DFT (PBE) run on nickel sulfide (Ni₅S₈) (space group R-3m, No. 166) finished: magnetic moment = 0.0 μB per atom
DFT (r2SCAN) run on CaPd₆Cd intermetallic (space group Pmma, No. 51) finished: magnetic moment = 0.0 μB per atom
hybrid DFT (HSE06) run on chalcopyrite CuAlSe2 (space group I-42d) finished: magnetic moment = 0.0 μB per atom
r2SCAN+rVV10 run on NaLiPt₂Al₂ intermetallic (space group P-3m1, No. 164) finished: magnetic moment = 0.0 μB per atom